1. the gas-phase ion-pair formation e⁻ + Al(NEtMe2) → Al⁻ + NEtMe2⁺ + e⁻: CCSD(T)//ωB97X-D3(BJ) (remark: not checked against measurements) thermochemical threshold at 0 K 7.92 eV
2. gas-phase dissociative electron attachment e⁻ + RuCpEt(CO)2 → RuCp(CO)2⁻ + C2H5: PBE0-D3(BJ)//ωB97X-D3(BJ) (remark: not checked against measurements) thermochemical threshold at 0 K 0.35 eV
3. gas-phase dissociative ionization e⁻ + InMe2(NH3) → InMe(NH3) + CH3⁺ + 2 e⁻: PBE0-D3(BJ)//ωB97X-D3(BJ) (remark: not checked against measurements) thermochemical threshold at 0 K 11.26 eV
4. the gas-phase ion-pair formation e⁻ + FeBr(CO)2 → FeBr(CO)⁻ + CO⁺ + e⁻: r2SCAN-D4//ωB97X-D3(BJ) (remark: not checked against measurements; a ground state's spin is unsure) thermochemical threshold at 0 K 13.41 eV